Formula & Space group & Functional & Enthalpy of formation [eV/atom] \\
\hline
ordered Cd0.8Hg0.2S & No. 44 & PET-OMat-S (machine-learned potential) & -0.5 \\
Zn3SSe2 & P3m1 & SevenNet-0 (machine-learned potential) & -0.7 \\